Simulation summary

When Ca6Ti5O14H3(OH) (Pm) (no spin) is calculated with r2SCAN+U, the volume is 11.3 Å³ per atom.
When trigonal Ta7Hg2C6 (P-3m1, no. 164) is calculated with r2SCAN meta-GGA, the calculated band gap is 0.00 eV.